DFT results

formula, space group, method, result
rhombohedral ZnMnCr2O6, #146, r²SCAN+U, electron effective mass in the ab plane 5.1 m0; electron effective mass along the c axis 2.9 m0
triclinic C14H10O2N4, #2, r²SCAN+rVV10, m_n* at 7° to the bc-plane normal 2.6 m0; electron effective mass m_e* (9° off the b-axis) 4.0 m0; effective electron mass at 5° to the ab-plane normal 7.5 m0